DFT results

Formula  Symmetry  System  Functional  Remark  Result
Cu2HgGeTe2S2  C2  -  DFT-HSE06  -  calculated band gap 0.6 eV
Ca32Ti7SnN32  P1  (011) surface  DFT-r2SCAN  -  E$_{surf}$ 1.1 J/m^2
2H-niobium(IV) selenide  -  -  r2SCAN+rVV10  -  E$_f$ -1.0 eV atom⁻¹
Ni$_4$TiGeO$_8$  F$\bar{4}$3m  (100) slab  r2SCAN+U  with the H2O split  E$_{ads}$ (H$_2$O, metal/metalloid ion site) -1.85 eV; relative energy of adsorption ΔE$_{ad}$(CO) − ΔE$_{ad}$(H$_2$O) at a surface metal or metalloid ion 1.23 eV
Y$_3$ZrRh$_4$  P4/mmm  -  DFT-r2SCAN  -  volume per atom 19 Å³ per atom
hexagonal close-packed yttrium  -  -  DFT-r2SCAN  -  crystal elongation from the Wulff construction 1; degree of flatness of the equilibrium particle shape 1.01; surface area fraction of the dominant form on the equilibrium crystal shape 45 %; area-averaged γ of the equilibrium crystal shape (ECS) 1.04 J/m^2; energy of formation for a particle 5 nanometres in size 0.275 eV atom⁻¹; Wadell sphericity of the Wulff polyhedron 0.96
ε-InSe  P-6m2  neutral Se vacancy  r2SCAN+rVV10  -  net moment change per monovacancy (ΔM$_{vac}$) 0.00 μB
Ni$_{18}$MnO$_{20}$  I4/mmm  -  r2SCAN+U  -  net spin moment 0.1 Bohr magnetons per atom
Cu3Au-type NbIr$_3$  -  (110) slab  DFT-r2SCAN  -  work function 4.5 eV
EuPd3B  Pm-3m  (211) surface  r2SCAN+rVV10  -  E$_{surf}$ 1.4 J/m^2
ordered Hg$_{0.25}$Cd$_{0.75}$S  P$\bar{4}$3m  P$_{\mathrm{i}}$ defect  r2SCAN+rVV10, against HSE06's band edges  -  depth of the donor charge transition level from the CBM 0.11 eV; acceptor level position above E$_v$ 1.60 eV; depth of the defect's deepest level from the nearer band edge 0.63 eV
BaSnO$_2$  P2$_1$/c  -  r2SCAN+rVV10  -  bulk elastic modulus 58 GPa
tetragonal Pd5SbTb  P4/mmm, tetragonal  -  DFT-r2SCAN  -  bulk elastic modulus 137 GPa
MgHgSnSe$_4$  I$\bar{4}$  -  DFT-HSE06  -  calculated lowest direct bandgap 1.70 eV; calculated E$_g$ (with SOC) 1.57 eV
ordered Mg$_{0.75}$Zn$_{0.25}$Se  Pmn2$_1$  -  r2SCAN+rVV10  -  bulk elastic modulus 54 GPa
tetragonal zirconium oxide sulfide  -  -  DD-RSH-CAM with spin-orbit coupling  -  calculated DD-RSH-CAM E$_g$(min. direct) − E$_g$(fundamental) 0.00 eV
KPrMo$_2$O$_8$  C2/c  -  DFT-r2SCAN  -  volume per atom 14 Å³ per atom
stannite SnHgCu2Te4  -  -  DFT-HSE06  -  calculated band gap 0.4 eV
Y3N2  R-3m  -  r2SCAN+rVV10  -  calculated band gap 0.0 eV
La$_{12}$Ni$_6$Al  Im$\bar{3}$  -  DFT-r2SCAN  -  bulk elastic modulus 40 GPa
NdMg$_5$Ni  Cmcm  (130) slab, NM calculation  DFT-r2SCAN  -  work function 3.5 eV
TbIrSi  Pnma  -  DFT-r2SCAN  4f moments left out  net spin moment 0.0 Bohr magnetons per atom
Ba2ThO4  Pbca  -  DFT-r2SCAN  -  volume per atom 20 Å³ per atom
Er$_5$Rh$_2$O$_{12}$  C2/m  -  DFT-r2SCAN  -  density 8.52 g/cc; energy relative to competing phases 4 meV atom⁻¹; electronic DOS g(E$_F$) 0.23 per eV per atom